Simulation summary

| Formula | Symmetry | Method | Result |
|---|---|---|---|
| Sc8Ge3SbTe4 | R-3m, no. 166 | r2SCAN | n(Sb 5s) per atom summed over filled states 1.6; EF-referenced center of mass of the occupied Sb 5s partial DOS -9.89 eV; n(Sb 5p) per atom summed over filled states 4.0; EF-referenced center of mass of the occupied Sb 5p partial DOS -2.89 eV; n(Te 5s) per atom summed over filled states 1.7; EF-referenced center of mass of the occupied Te 5s partial DOS -12.17 eV |
| BaPt2Ge2 | Cmcm | r2SCAN | n(Ba 5p) per atom summed over filled states 6.0; EF-referenced center of mass of the occupied Ba 5p partial DOS -13.84 eV; n(Pt 5d) per atom summed over filled states 9.0; EF-referenced center of mass of the occupied Pt 5d partial DOS -3.70 eV; n(Ge 4s) per atom summed over filled states 1.6; EF-referenced center of mass of the occupied Ge 4s partial DOS -8.59 eV |
| ZnZr2Y | Immm, no. 71 | r2SCAN | n(Y 4d) per atom summed over filled states 2.3; EF-referenced center of mass of the occupied Y 4d partial DOS -1.63 eV; n(Zr 4d) per atom summed over filled states 3.2; EF-referenced center of mass of the occupied Zr 4d partial DOS -1.39 eV; n(Zn 3d) per atom summed over filled states 9.9; EF-referenced center of mass of the occupied Zn 3d partial DOS -7.39 eV |
| SnRhY | Pnma, no. 62 | r2SCAN | n(Y 4d) per atom summed over filled states 2.0; EF-referenced center of mass of the occupied Y 4d partial DOS -2.33 eV; n(Rh 4d) per atom summed over filled states 8.4; EF-referenced center of mass of the occupied Rh 4d partial DOS -2.50 eV; n(Sn 5s) per atom summed over filled states 1.3; EF-referenced center of mass of the occupied Sn 5s partial DOS -8.08 eV |